We ran ωB97M-V/SMD//B3LYP-D4 on the H₃PO₄-assisted Si-O hydrolysis step in aqueous etching of SiO₂ (modeled by the Si(OSiH₃)₂Cl-OSiH₃ cluster) (3 added explicit waters, c(etchant) = 1 mol/L, along the associative path) (remark: this method missed its lab check) and found that its electronic energy of the fourth transition state relative to the separated reactants (Si-O breaks) is -12.1 kJ/mol and its electronic energy of the product complex relative to the separated reactants is -25.1 kJ/mol.
When the abstraction SiHCl₃(g) + CH₃(g) → SiCl₃(g) + CH₄(g) is calculated with PBE0-D3(BJ)//ωB97X-D3(BJ) (remark: the same calculation in ωB97M-V missed its lab check on activation energies), the activation enthalpy at 298 K (from separated reactants, doublet path) is 6.8 kJ/mol.
We ran rev-vdW-DF2 on an ordered monolayer of the phosphonic acid C6H7O3P (R-PO(OH)2 → RPO3* + H2, R = phenyl) on bare Cu(100) surface (5.26 molecules per square nanometre, with 2 in the computational cell) (remark: not checked against measurements) and found that its reaction energy per molecule (from the uncoated surface and the gas, negative if favourable) is -0.61 eV, its reaction energy per area (from the uncoated surface and the gas, negative if favourable) is -3.2 eV/nm² and its work function of the uncoated surface is 4.81 eV.
When the reaction C4H12NOSi* + H* → C4H13NOSi at a full inhibitor layer of bis(dimethylamino)dimethylsilane (bound by SiMe2(NMe2)2 + H* → SiC4H12N* + C2H7N; 2.0 per nm²) on amorphous TiO2 with 4.1 OH per nm² (1.46 nm² cell) is calculated with transition-state theory on optB88-vdW//r2SCAN+rVV10 (remark: r2SCAN+rVV10 missed its lab check on layers' densities and losses; a higher saddle may lie on the way; one patch of a glass that a learned potential made; the loss may only thin the layer), the log10 of the net rate per site in s⁻¹, ignoring competing reactions (150 °C) is 1.8, the log10 of the net rate per site in s⁻¹, ignoring competing reactions (250 °C) is 4.5, the log10 of the net rate per site in s⁻¹, ignoring competing reactions (350 °C) is 5.7 and the log10 of the net rate per site in s⁻¹, ignoring competing reactions (450 °C) is 6.6.
When ABC-type thermal Ir ALD on Ir(111) (A: Ir(MeCp)(cod), B: O₂, C: NH₃) (doses: 10 Pa for 2 s then 100 Pa for 10 s then 100 Pa for 10 s, with 5 s purges, cod: 1,5-cyclooctadiene) is calculated with a mean-field microkinetic model on rev-vdW-DF2 (worse than guessing on published processes) (remark: this model missed its lab check; the model has no sink for the precursor's carbon, so any that stays limits growth; self-limited growth), the net Ir growth per cycle (300 °C) is 0.61 atoms/nm².
When the ligand transfer F* + SiCl4 → Cl* + SiFCl3, which hands Cl to the added Al atom (originally bonded to 5 F; already with 1 Cl in place of as many F) on defective α-AlF₃(011̄2) surface with one AlF₃ added as an ad-unit (surface area of 1.92 nm² per cell) is calculated with rev-vdW-DF2//r2SCAN+rVV10 (remark: r2SCAN+rVV10 missed its lab check on barriers; a lower path may exist; the barrier may be largely the molecule's release from another site), the activation barrier (from the adsorbed state) is 1.17 eV, the transition-state energy (relative to the separated reactants) is 0.69 eV, the reverse barrier (from the adsorbed products) is 1.49 eV and the overall barrier (largest rise from any state to a later one, desorption included) is 1.17 eV.
When Sb on Zn's site in wurtzite ZnO (P63mc) (charge +3, no free-carrier scattering, 1e20 defects/cm³) is calculated with PBEsol (partly with r2SCAN force constants) + T-matrix and Boltzmann transport (remark: the same calculation in r2SCAN missed its lab check on dopants that give free carriers; the defect's scattering is probably a little low; the change in the bonds probably reaches beyond the atoms calculated), the lattice thermal conductivity at 300 K (perpendicular to c) is 23.1 W/(m K) and the lattice thermal conductivity at 300 K (along c) is 21.7 W/(m K).
We ran r2SCAN molecular dynamics on one impact of a neutral 8 eV He atom on clean W(100) surface (normal incidence, impact parameters 0.53 Å to top-layer W and 1.73 Å to W at depth 1.5 Å, slab at 0 K, depth measured from the topmost host atom, positive inward) (remark: one trajectory, not a mean) and found that its gain in potential energy (at 0.7 fs) is 0.02 eV, its gain in potential energy (at 4 fs) is 0.09 eV, its gain in potential energy (at 7.3 fs) is 0.24 eV, its gain in potential energy (at 10.7 fs) is 1.33 eV, its gain in potential energy (at 13.8 fs) is 6.87 eV and its gain in potential energy (at 16.5 fs) is 2.92 eV.